Simulation summary

Calculations on individual Na atom on a free-standing 1H-WS2 monolayer in which O occupies one S site of the upper S plane with rev-vdW-DF2 on r²SCAN+rVV10 geometries (remark: the same calculation in r2SCAN+rVV10 missed its lab check) yield a binding energy (at its deepest site, against the free atom, positive if bound) of 1.11 eV, an energy relative to the free atom (at the transition state for passing through) of 7.25 eV, an energy relative to an adatom on the pristine sheet (at its deepest site) of -0.36 eV and an energy relative to an adatom on the pristine sheet (at the transition state for passing through) of 8.01 eV.
Calculations on the interstitial H-H pair in cubic copper (Fm-3m) (periodic simulation cell of 108 sites) with r2SCAN meta-GGA (remark: not checked against measurements) yield a binding energy (of the most stable configuration found, positive if they attract) of 0.007 eV.
Calculations on lone W atom on substrate-free pristine single-layer graphene with HSE06+rVV10 on r²SCAN+rVV10 geometries (remark: the same calculation in r2SCAN+rVV10 missed its lab check) yield a binding energy (at its deepest site, against the free atom, positive if bound) of 0.55 eV and an energy relative to the free atom (at the transition state for passing through) of 5.62 eV.
With rev-vdW-DF2 on r²SCAN+rVV10 geometries, we obtain for one Ti adatom on free-standing graphene with a ring vacancy, i.e. six atoms of one hexagon missing (remark: the same calculation in r2SCAN+rVV10 missed its lab check) a binding energy (at its deepest site, against the free atom, positive if bound) of 9.16 eV and an energy relative to an adatom on the pristine sheet (at its deepest site) of -7.40 eV.